Calculated properties

At the r2SCAN level, a neutral Sc vacancy (7-fold site) in Sc4IrNi2 [R-3m] (28-atom cell, from the pure elements) shows an E_f of 3.18 eV.
According to LDA, a neutral Se-on-Cd antisite (site 3 of 4) in Cd4ZnS4Se [Cm] (30-atom cell, from the pure elements) (remark: doubtful: it includes the strain energy of another functional's geometry) has an E_f of 2.70 eV.
At the r2SCAN level, the neutral V(In) defect in orthorhombic YSc2InN4 [#65] (32-atom cell, chemical potentials of the pure elements) shows an E_f of 5.85 eV.
At the HSE06 level, the neutral Sc(Mg) defect in orthorhombic MgScTiS4 [#74] (28-atom cell, chemical potentials of the pure elements) (remark: doubtful: it includes the strain energy of another functional's geometry) shows an E_f of -0.48 eV.
At the HSE06 level, the neutral V(Ge) defect (site 5 of 11) in monoclinic SnGe11 [#6] (in the tin-rich limit, using a cell of 24 atoms) (remark: doubtful: it includes the strain energy of another functional's geometry) shows an E_f of 2.93 eV.
At the HSE06 level, a neutral Se-on-Br antisite (site 1 of 2) in Tl2SeBr6 [I4/m] (36-atom cell, from the pure elements) (remark: doubtful: it includes the strain energy of another functional's geometry) shows an E_f of 1.98 eV.
According to r2SCAN, the neutral V(Zn) defect in orthorhombic Mg3CdZn2O6 [#21] (48-atom cell, chemical potentials of the pure elements) has an E_f of 6.60 eV.
At the r2SCAN+D3(BJ) level, a neutral Sr vacancy (13-fold site) in Sr6AgIn [C2/m] (32-atom cell, from the pure elements) shows an E_f of 1.77 eV.
At the PBEsol level, the neutral V(Sn) defect (4-fold site) in hexagonal Au2Sn3 [#194] (in the tin-rich limit, using a cell of 40 atoms) (remark: doubtful) shows an E_f of 0.72 eV.
At the r2SCAN+SOC level, the neutral V(Se) defect in tetragonal ordered CdS0.25Se0.25Te0.5 [#115] (32-atom cell, chemical potentials of the pure elements) (remark: doubtful: it includes the strain energy of another functional's geometry) shows an E_f of 2.89 eV.
At the HSE06 level, the neutral V(Au) defect (12-fold site) in monoclinic PtAu3In2 [#12] (36-atom cell, chemical potentials of the pure elements) (remark: doubtful: it includes the strain energy of another functional's geometry) shows an E_f of 0.11 eV.
At the HSE06 level, the neutral V(Sc) defect (site 1 of 2) in orthorhombic Sc4In3N7 [#71] (28-atom cell, chemical potentials of the pure elements) (remark: doubtful: it includes the strain energy of another functional's geometry) shows an E_f of 11.26 eV.
At the HSE06 level, the neutral Cu(Y) defect in monoclinic Y2Ni2Cu3 [#12] (28-atom cell, chemical potentials of the pure elements) (remark: doubtful: it includes the strain energy of another functional's geometry) shows an E_f of 1.38 eV.
At the r2SCAN level, the neutral V(Hf) defect in hexagonal HfAuAl [#194] (36-atom cell, chemical potentials of the pure elements) (remark: doubtful: the cell's symmetry or starting geometry may have kept it from a lower structure) shows an E_f of 1.08 eV.
At the TM level, the neutral V(Ti) defect (10-fold site) in rhombohedral Ti2RhNiSb2 [#160] (24-atom cell, chemical potentials of the pure elements) (remark: doubtful: it includes the strain energy of another functional's geometry) shows an E_f of 0.26 eV.
At the r2SCAN+rVV10 level, the neutral Te(Ni) defect in rhombohedral NiTeO2 [#166] (32-atom cell, chemical potentials of the pure elements) (remark: doubtful: it includes the strain energy of another functional's geometry) shows an E_f of 0.91 eV.
According to LDA, the neutral B(i) defect in tetragonal Mg2NiIn8 [#123] (33-atom cell, chemical potentials of the pure elements) (remark: doubtful: it includes the strain energy of another functional's geometry) has an E_f of 1.80 eV.
According to r2SCAN-L, the neutral Sn(Se) defect in hexagonal SnSSe [#186] (24-atom cell, chemical potentials of the pure elements) (remark: doubtful: it includes the strain energy of another functional's geometry) has an E_f of 1.56 eV.
According to PET-OMAD-S (machine-learned potential), the neutral Zr(Sb) defect in monoclinic Zr10AlSnSb4 [#5] (32-atom cell, chemical potentials of the pure elements) has an E_f of 2.83 eV.
According to OFR2, a neutral Mg vacancy in MgY2S4 [Cmc21] (28-atom cell, from the pure elements) (remark: doubtful: it includes the strain energy of another functional's geometry) has an E_f of 5.50 eV.
According to HSE06, the neutral Al(Ga) defect (site 1 of 2) in rhombohedral In4Ga2AlP7 [#160] (42-atom cell, chemical potentials of the pure elements) (remark: doubtful: it includes the strain energy of another functional's geometry) has an E_f of -0.47 eV.
According to r2SCAN+SOC, the neutral V(F) defect (site 2 of 2) in orthorhombic RbPd2F5 [#74] (32-atom cell, chemical potentials of the pure elements) (remark: doubtful: it includes the strain energy of another functional's geometry) has an E_f of 2.55 eV.
At the HSE06 level, the neutral V(Mg) defect (site 3 of 3) in tetragonal Mg3ZrIr4 [#123] (32-atom cell, chemical potentials of the pure elements) (remark: doubtful: it includes the strain energy of another functional's geometry) shows an E_f of 3.93 eV.
According to r2SCAN+rVV10, the neutral As(Ni) defect (4-fold site) in tetragonal La2PdNi3As4 [#115] (30-atom cell, chemical potentials of the pure elements) (remark: doubtful: it includes the strain energy of another functional's geometry) has an E_f of 0.85 eV.
At the r2SCAN+rVV10 level, a neutral Co-on-Mg antisite in MgCo2BiO6 [R3] (40-atom cell, from the pure elements) (remark: doubtful: the run may have ended in a false, metastable or unconverged electronic or spin state) shows an E_f of 4.43 eV.
According to r2SCAN+D3(BJ), the neutral O(i) defect in trigonal ordered HfPtS1.5Se2.5 [#156] (48-atom cell, chemical potentials of the pure elements) has an E_f of -1.28 eV.
At the r2SCAN level, the neutral V(Ni) defect (12-fold site) in rhombohedral Ni2CuAl5 [#160] (32-atom cell, chemical potentials of the pure elements) shows an E_f of 1.26 eV.
At the MACE-MPA-0 (machine-learned potential) level, the neutral V(Ir) defect in tetragonal MgScIrPt [#99] (32-atom cell, chemical potentials of the pure elements) shows an E_f of 1.31 eV.
At the AM05 level, the neutral Zr(Hf) defect in monoclinic Co6Hf2ZrSi6 [#12] (30-atom cell, chemical potentials of the pure elements) (remark: doubtful: it includes the strain energy of another functional's geometry) shows an E_f of -0.27 eV.
At the PBEsol level, the neutral V(Al) defect (site 3 of 3) in rhombohedral CoAg3Al3 [#160] (28-atom cell, chemical potentials of the pure elements) (remark: doubtful: the cells may differ in a second way, such as a distortion that only some of them made, so their differences needn't come from the stated change) shows an E_f of 0.80 eV.
According to r2SCAN+rVV10, the neutral Ba(i) defect in monoclinic BaAgAuS2 [#12] (30-atom cell, chemical potentials of the pure elements) (remark: doubtful: it includes the strain energy of another functional's geometry) has an E_f of 0.08 eV.
According to MACE-MPA-0 (machine-learned potential), the neutral V(Sr) defect (site 4 of 4) in tetragonal ordered Ba0.375Sr0.625TiO3 [#123] (40-atom cell, chemical potentials of the pure elements) has an E_f of 7.79 eV.